Crystal & Space group & System & Theory & Remark & Result \\
\hline
amorphous InGaZnO$_{4}$ (a-InGaZnO$_{4}$) & - & O atom (bonded to 1 In and 2 Zn; 3.06 Å from the defect) at an O vacancy (charge 0; the missing O was bonded to 3 In and 1 Ga; nearest metals In at 1.5 Å, In at 2.1 Å, Ga at 2.5 Å, In at 2.8 Å and Ga at 3.5 Å) & r²SCAN & such values missed their lab check; a learned potential made the glass & ¹⁷O quadrupolar coupling constant C_Q -2.94 MHz; η (EFG) 0.64 \\
non-crystalline HfO$_{2}$ & - & reaction Hf-O + H2O → Hf-OH + H-O of one molecule with one Hf-O bond, single reaction site chosen for low E$_{TS}$ and low E$_{product}$, 1.92 Å bond, first shell of attacked Hf: 7 O, of leaving O: 2 Hf, θ(Hf–O–Hf) = 113° & r²SCAN on r²SCAN+rVV10 geometries & not checked against measurements; a learned potential made the glass; other bonds change too; the search is unsure in glasses with a metal & energy of the pre-reaction complex relative to the gas-phase molecule and the bare glass -1.03 eV \\
elementary step SiH$_{2}$OC(CH$_{3}$)(CHC(CH$_{3}$)(O))(ads) → acac(ads) + SiH$_{2}$(ads) on the Ir(111) surface & - & acac: acetylacetonate & rev-vdW-DF2 & not checked against measurements; a pose with a barely broken bond is lower & reaction energy with each species adsorbed separately 0.15 eV \\
amorphous Al$_{2}$O$_{3}$ with 7.2 OH groups/nm² & - & surface O atom (bonded to 2 Al, and to Ti of the adsorbate; 1.8 Å below the adsorbate-free surface's top heavy atom) beside intact adsorbed TiBr4, coverage 0.90 × 10¹⁴ cm⁻² & r²SCAN on r²SCAN+rVV10 geometries & one small patch, and a learned potential made the glass; the surface is metastable, as it has a lower form; partly dissociated, with a bond stretched by over 18%; a bond of the surface opens & ground-state partial charge on O from Bader analysis -1.50 e; final-state Bader charge of O, including the core-hole charge -0.90 e \\
amorphous In-Ga-O with In:Ga = 1:2 & - & O atom (neighbours Ga at 1.86 Å (which has 4 O), Ga at 1.88 Å (5 O), In at 2.14 Å (5 O); 2.71 Å from the defect) at an O vacancy (charge +1; the missing O was bonded to 2 In and 1 Ga; nearest metals Ga at 1.7 Å, In at 2.0 Å, In at 2.3 Å, Ga at 3.4 Å and Ga at 3.4 Å) & HSE06 on r²SCAN geometries & a learned potential made the glass; this form is never the stable one in HSE06 & s-projected atomic spin population (PAW sphere) 0.007 electrons; p-projected spin density integrated over the atomic PAW sphere 0.036 electrons \\
SiMe3(NMe2) adsorbed on bare GaAs(110) & - & coverage 0.74 × 10¹⁴ cm⁻², molecular state & HSE06-D3//r²SCAN+rVV10 & the same calculation in r2SCAN+rVV10 missed its lab check & adsorption energy, negative when adsorption is favourable -1.19 eV \\
α-cristobalite SiO$_{2}$(101) surface with a single-silanol density of 4.9 nm⁻² & - & reaction O-H* + SiMe(OMe)3 → O-SiMe(OMe)2* + MeOH (first ligand exchange), 1.63 nm² supercell & transition-state theory on r²SCAN+rVV10 & this method missed its lab check on barriers; a higher saddle may lie on the way & log10 k (s⁻¹) for barrier crossing from the adsorbed state, 100 °C -1.8; log10 k (s⁻¹) for barrier crossing from the adsorbed state, 200 °C 1.0; log10 k (s⁻¹) for barrier crossing from the adsorbed state, 300 °C 2.7; log10 k (s⁻¹) for barrier crossing from the adsorbed state, 400 °C 4.0 \\
Ca4Pd4Si3 & C2/c & r2SCAN structure, axes b < c < a & LAK + Boltzmann transport with a constant mean free path & not checked against measurements & three-axis average of the transverse orbital MR at a field-mean free path product of 100 T nm 5.0 %; three-axis average of the transverse orbital MR at a field-mean free path product of 1000 T nm 110 %; orbital magnetoresistance with field parallel to current (average of three axes, B times mean free path = 100 T nm) 2.9 %; orbital magnetoresistance with field parallel to current (average of three axes, B times mean free path = 1000 T nm) 50 % \\